Task: estimate the HSE06 on r²SCAN geometries result for an O atom (bonded to 2 In and 2 Zn at 1.99 to 2.51 Å) in amorphous In-Zn-O with In:Zn = 1:2 (non-defective cell, melt-quench realization 3) (remark: such values missed their lab check; a learned potential made the glass).
Answer: quadrupole coupling C_Q of ¹⁷O 3.53 MHz

Task: estimate the LAK on r²SCAN geometries result for an O atom (bonded to 4 Zn; 2.97 Å from the defect) at an O vacancy with one H 2.2 Å away (charge -1; as H on metal; the missing O was bonded to 1 In and 3 Zn; the metals nearest to the vacant site are Zn at 1.6 Å, In at 1.9 Å, Zn at 2.1 Å, Zn at 2.2 Å and Zn at 3.2 Å) in amorphous In-Zn-O with In:Zn = 1:3 (remark: such values missed their lab check; a learned potential made the glass; the structure isn't a minimum in HSE06; it may ionize in a larger cell; metals trap two of the electrons, and in HSE06 such forms are almost never as stable as charge +1; the sign means little, as η is near 1).
Answer: quadrupole coupling C_Q of ¹⁷O 1.71 MHz

Q: What does LAK on r²SCAN geometries give for an O atom (bonded to 3 Ga; 2.67 Å from the defect) (the lower in coupling of 2 such) at an O vacancy holding two H (charge 0; as two H on metals; the missing O was bonded to 3 Ga; nearest metals Ga at 1.8 Å, Ga at 1.9 Å, Ga at 2.0 Å, Ga at 2.8 Å and Ga at 3.2 Å) in Ga2O3 (amorphous) (remark: such values missed their lab check; a learned potential made the glass)?
A: The quadrupole coupling C_Q of ¹⁷O is 4.58 MHz.

Q: What does HSE06 on r²SCAN geometries give for an O atom (bonded to 2 In and 2 Zn at 1.96 to 2.22 Å) in amorphous In-Zn-O with In:Zn = 1:1 (non-defective cell, melt-quench realization 5) (remark: such values missed their lab check; a learned potential made the glass)?
A: The quadrupole coupling C_Q of ¹⁷O is 3.93 MHz.